r2SCAN+rVV10 on rev-vdW-DF2 geometries predicts that an ordered monolayer of the thiol C6H6S (R-SH → RS* + H*, R = phenyl, H* on a surface anion) on unfunctionalized GaN(10-10) (remark: not checked against measurements; a small difference, which magnifies errors) has a differential reaction energy per molecule from 2.43 to 3.04 molecules/nm² (negative = favorable) of -2.3 eV and a differential reaction energy per molecule from 3.04 to 4.06 molecules/nm² (negative = favorable) of -2.9 eV.